optB88-vdW gives Ti3AgCu4 in Pmm2 a density of states within about 0.4 eV of the Fermi level of 0.847 states/eV per atom.
HSE06 hybrid DFT predicts that an Au-for-Ni substitution in CaNi2Cu4 in I4/mmm (1 in 8) has a density of states within about 0.4 eV of the Fermi level of 0.321 states/eV per atom.
HSE06 hybrid DFT predicts that Ru5Co3Ge2Si6 in P4mm has a density of states within about 0.4 eV of the Fermi level of 0.123 states/eV per atom, a spin polarisation near the Fermi level of 14.61 % and a largest spin moment on one atom of 1.312 μB.
TM gives RhPt2 in I4_1/amd a density of states within about 0.4 eV of the Fermi level of 1.608 states/eV per atom.
DFT (PBEsol) gives a P-for-As substitution in BaInAs in Pnma (12.5% P) a density of states within about 0.4 eV of the Fermi level of 0.205 states/eV per atom.
DFT (PBEsol) predicts that a Ga-for-Fe substitution in FeAl6 in Cmcm (1 in 4) has a density of states within about 0.4 eV of the Fermi level of 0.439 states/eV per atom.
N12 gives an Ir-for-Co substitution in CoSi4 in P3_121 (1 in 6) a density of states within about 0.4 eV of the Fermi level of 0.260 states/eV per atom.
HISS predicts that ordered NiGe0.25Si0.75 in Pmn2_1 has a density of states within about 0.4 eV of the Fermi level of 0.193 states/eV per atom.